First-principles data

1. CuBO2 in C2/c: AFQMC cohesive energy 5.491 eV/atom
2. tetragonal beryllium selenide (BeSe) in P4/nmm: AFQMC cohesive energy 3.909 eV/atom [measured: BeSe (F-43m): cohesive energy 725 kJ/mol (heats of formation)]
3. TlAsF4 in C2: AFQMC cohesive energy 3.567 eV/atom
4. Al5N2PAs2 in Cm: AFQMC cohesive energy 4.489 eV/atom
5. monoclinic KAlTe2 in C2/c: AFQMC cohesive energy 3.239 eV/atom
6. monoclinic CsAlTe2 in C2/c: AFQMC cohesive energy 3.274 eV/atom
7. BaO2 in Cmcm: AFQMC cohesive energy 4.467 eV/atom
8. rhombohedral BaSrSTe in R3m: AFQMC cohesive energy 4.442 eV/atom
9. monoclinic KHF in C2/m: AFQMC cohesive energy 3.283 eV/atom
10. CsLiZnS2 in I-4m2: AFQMC cohesive energy 3.318 eV/atom
11. tetragonal MgInBr2Cl in P4/mmm: AFQMC cohesive energy 3.172 eV/atom
12. rhombohedral Sn2AsPS6 in R3: AFQMC cohesive energy 3.447 eV/atom
13. tetragonal BeCN2 in I-42d: AFQMC cohesive energy 5.701 eV/atom
14. rhombohedral MgCaSe2 in R3m: AFQMC cohesive energy 3.836 eV/atom
15. MgH2CdO2Cl2 in P3m1: AFQMC cohesive energy 3.607 eV/atom
16. monoclinic BaMgB2O5 in C2: AFQMC cohesive energy 6.196 eV/atom
17. monoclinic AsSeI in P21/m: AFQMC cohesive energy 2.503 eV/atom
18. cubic Zn4OS3 in P-43m: AFQMC cohesive energy 3.261 eV/atom
19. tetragonal Sr2SeTe in P4/mmm: AFQMC cohesive energy 4.208 eV/atom
20. Ca2SF2 in I4/mmm: AFQMC cohesive energy 5.098 eV/atom
21. CsGaF4 in P4/mmm: AFQMC cohesive energy 4.173 eV/atom
22. tetragonal MgGa2GeN4 in I-42m: AFQMC cohesive energy 4.544 eV/atom
23. trigonal indium monotelluride (InTe) in P-3m1: AFQMC cohesive energy 2.912 eV/atom
24. monoclinic lithium metaborate (LiBO2) in Cc: AFQMC cohesive energy 5.875 eV/atom
25. rhombohedral lithium hydrogen difluoride (LiHF2) in R-3m: AFQMC cohesive energy 3.917 eV/atom
26. Li3H3As2 in Pm: AFQMC cohesive energy 2.576 eV/atom
27. rhombohedral CsNaH2 in R3m: AFQMC cohesive energy 1.819 eV/atom
28. trigonal BaSr2As2 in P-3m1: AFQMC cohesive energy 3.466 eV/atom
29. zinc-blende aluminum arsenide: AFQMC cohesive energy 3.886 eV/atom [measured: cohesive energy 3.78 eV per atom]
30. trigonal NaLiBe2Sb2 in P-3m1: AFQMC cohesive energy 2.877 eV/atom
31. cubic NaBaAlH6 in F-43m: AFQMC cohesive energy 2.699 eV/atom
32. AlAsSiSe in P3m1: AFQMC cohesive energy 3.970 eV/atom